Simulation summary

With r²SCAN+D3(BJ), we obtain for a two-dimensional crystal of HfZr$_3$S$_8$ [#166] (2L) an ionization energy of 6.74 eV. Calculations on a Ca substitutional on Mg in Sr$_3$Mg$_2$Cu$_2$As$_4$ [#164] (substituted fraction x = 1/8) with DFT-LDA (remark: doubtful: it includes the strain energy of another functional's geometry) yield a substitution energy of -0.16 eV. Calculations on the CsScMnBr$_6$(11$\bar{2}$0) surface [#149] (slab thickness = 13.6 Å) with HISS yield a net moment of 0.56 μB/atom. With r²SCAN+rVV10, we obtain for a two-dimensional crystal of ZrTi$_2$Sn$_2$S$_{10}$ [#12] (1-layer) an ionization energy of 6.74 eV.